DFT results

At the r²SCAN+rVV10 level, dicarbonyl(cyclopentadienyl)(ethyl)ruthenium adsorbed on a full inhibitor layer of acetic acid (bound by AcOH + OH* → C2H3O2* + H2O; 0.7 per nm²) on amorphous SiO₂ with a methylated surface, used as a model of SiOCH, having 2.8 Si-CH₃ and 1.4 OH per square nanometer (1.45 nm² surface unit cell) (remark: not checked against measurements; one patch of a glass that a learned potential made; the slab may have a lower form) shows a molecular adsorption energy (negative if bound) of -0.59 eV.
According to RPBE//r²SCAN+rVV10, H2O adsorbed on a full inhibitor layer of hexanethiol (bound by HexSH → C6H13S* + ½ H2; 5.7 per nm²) on clean ruthenium (0001) surface (1.57 nm² surface unit cell) (remark: r2SCAN+rVV10 missed its lab check on layers' densities and losses) has a molecular adsorption energy (negative if bound) of 0.55 eV.
According to r²SCAN+rVV10, Mo(CO)6 adsorbed on a full inhibitor layer of acetylacetone (enol) (bound by Hacac + OH* → C5H7O2* + H2O; 3.6 per nm²) on amorphous Al₂O₃ with 7.2×10¹⁴ OH/cm² (1.11 nm² surface unit cell) (remark: not checked against measurements; one patch of a glass that a learned potential made; the slab has a lower form) has a molecular adsorption energy (negative if bound) of -0.49 eV.
According to optB88-vdW//r²SCAN+rVV10, RuO4 adsorbed on a full inhibitor layer of butanal (bound by butanal → C4H8O*; 0.9 per nm²) on a-Si₃N₄ slab terminated by NH₂ (4.3 nm⁻²) and NH (4.3 nm⁻²) (1.16 nm² surface unit cell) (remark: not checked against measurements; one patch of a glass that a learned potential made; the slab has a lower form) has a molecular adsorption energy (negative if bound) of -0.83 eV.
According to r²SCAN+rVV10, 1,3-dimethylimidazol-2-ylidene adsorbed on clean tungsten (110) surface (1.13 nm² surface unit cell) has a molecular adsorption energy (negative if bound) of -4.10 eV.
According to ωB97M-V//r²SCAN+rVV10, HfCl4 adsorbed on a full inhibitor layer of 2,2,6,6-tetramethyl-3,5-heptanedione (enol) (bound by Hthd + OH* → C11H19O2* + H2O; 1.7 per nm²), less one molecule per cell, on amorphous HfO2 with 6.7 OH per nm² (1.19 nm² cell) (remark: not checked against measurements; one patch of a glass that a learned potential made) has a molecular adsorption energy (negative if bound) of -2.96 eV.
According to HSE06-D3(BJ)//r²SCAN+rVV10, HfCl4 adsorbed on a full inhibitor layer of pyridine (bound by pyridine + H* → C5H6N*; 1.4 per nm²) on amorphous TiO₂ with 4.1×10¹⁴ OH/cm² (1.46 nm² surface unit cell) (remark: not checked against measurements; includes a rearrangement of the surface; one patch of a glass that a learned potential made; the reference layer relaxed to a lower form) has a molecular adsorption energy (negative if bound) of -1.74 eV.
According to r²SCAN+rVV10, tetrakis(tert-butoxo)hafnium adsorbed on a full inhibitor layer of acetic acid (bound by AcOH → C2H3O2* + ½ H2; 6.7 per nm²) on clean copper (111) surface (1.48 nm² surface unit cell) (remark: not checked against measurements) has a molecular adsorption energy (negative if bound) of -0.68 eV.
According to rev-vdW-DF2//r²SCAN+rVV10, aniline adsorbed on silicon (100)-(2×1) surface in which every dimer carries one NH₂ group and one hydrogen atom (NH₂ always on the same side of the row) (1.18 nm² surface unit cell) (remark: not checked against measurements) has a molecular adsorption energy (negative if bound) of -0.64 eV.
At the r²SCAN+rVV10 level, tetrakis(dimethylamido)hafnium adsorbed on a full inhibitor layer of acetic acid (bound by AcOH + OH* → C2H3O2* + H2O; 3.8 per nm²) on disordered RuO2 layer on Ru(0001), with 3.8 OH per nm² (a model of ruthenium's native oxide) (1.57 nm² cell) (remark: not checked against measurements; one patch of a glass that a learned potential made) shows a molecular adsorption energy (negative if bound) of -1.44 eV.
At the optB88-vdW//r²SCAN+rVV10 level, Mo(CO)6 adsorbed on a full inhibitor layer of (dimethylamino)trimethylsilane (bound by SiMe3(NMe2) → SiC5H14N* + ½ H2; 2.0 per nm²), less one molecule per cell, on clean molybdenum (110) surface (1.54 nm² surface unit cell) (remark: not checked against measurements; the adsorbed molecule has taken so much charge that it has all but reacted) shows a molecular adsorption energy (negative if bound) of -5.03 eV.
At the r²SCAN+rVV10 level, dichlorobis(cyclopentadienyl)hafnium adsorbed on hydroxylated (-111) surface of monoclinic ZrO₂, with 4.5 bridging OH groups per nm² (1.33 nm² surface unit cell) (remark: not checked against measurements; includes a rearrangement of the surface) shows a molecular adsorption energy (negative if bound) of -1.60 eV.